Calculated properties

The reaction O-H* + HfCp(NMe2)3 → O-Hf(C5H5)(NMe2)2* + HNMe2 (HfCp(NMe2)3 = (cyclopentadienyl)tris(dimethylamido)hafnium) at a full inhibitor layer of 1-octanethiol (bound by OctSH + OH* → C8H17S* + H2O; 4.2 per nm²), less one molecule per cell, on amorphous HfO2 with 6.7×10¹⁴ OH/cm² (cell footprint 1.19 nm²) was studied in r2SCAN+rVV10 (remark: not checked against measurements; a spectator ligand has slipped on or left its metal; a surface atom is drawn up, over an unknown barrier; one patch of a glass that a learned potential made), where its reaction energy with the products still adsorbed, referenced to the separated reactants equals 0.79 eV.